Computed values

Within LDA (VWN), tetragonal Pb$_2$Mn$_2$Ca (I4/mmm, tetragonal) (magnetic moments reversed on every other (001) plane) is found to have a net moment of 0.00 μB/atom.